Calculated properties

With LDA, we obtain for the (110) surface of AuAg6Zn2 in C2/m (11.4 Å film) a density of states within about 0.2 eV of the Fermi level of 0.230 states/eV per atom.
Calculations on CrB-type tantalum monoboride(100) surface (6.5 Å film) with GGA-PBEsol yield a density of states within about 0.2 eV of the Fermi level of 0.696 states/eV per atom.
Calculations on IrCo2NiGa4 in #166 with GGA-PBEsol yield a density of states within about 0.2 eV of the Fermi level of 0.495 states/eV per atom, a spin polarisation near the Fermi level of -26.03 % and a largest spin moment on one atom of 0.539 μB.
With optB88-vdW, we obtain for Pt2CuZn in R-3m a density of states within about 0.2 eV of the Fermi level of 0.472 states/eV per atom and a mean Fermi velocity of 7.069 10⁵ m/s.
With optPBE-vdW, we obtain for the (001) surface of NbMo2 in I4/mmm (4.8 Å film) a density of states within about 0.2 eV of the Fermi level of 2.070 states/eV per atom.
Calculations on a (010) film of AgIn5 (about 13 Å thick, with Ga for the outermost In) with GGA-PBEsol (remark: doubtful) yield a density of states within about 0.2 eV of the Fermi level of 0.434 states/eV per atom.
With r²SCAN, we obtain for CoNi2Cu2Al5(110) surface in #99 (8.2 Å film) a density of states within about 0.2 eV of the Fermi level of 0.354 states/eV per atom and a largest spin moment on one atom of 1.206 μB.
Calculations on the (101) surface of HfV2Ga4 in I4/mmm (4.0 Å film) with r²SCAN+D3(BJ)-ATM+SOC yield a density of states within about 0.2 eV of the Fermi level of 0.948 states/eV per atom.
With r²SCAN+rVV10+SOC, we obtain for YAuSi(10-10) surface in #189 (6.0 Å film) a density of states within about 0.2 eV of the Fermi level of 0.516 states/eV per atom.
With HSE06+D3(BJ), we obtain for a 2D form of Ta2WS5Se in #8 (2 layers) a density of states within about 0.2 eV of the Fermi level of 0.439 states/eV per atom.
Calculations on the (010) surface of Sr3In4Ga2 in C2/m (9.7 Å film) with r²SCAN yield a density of states within about 0.2 eV of the Fermi level of 0.605 states/eV per atom.
Calculations on NbWAl6(010) surface in #12 (3.9 Å film) with GGA-PBEsol yield a density of states within about 0.2 eV of the Fermi level of 0.929 states/eV per atom.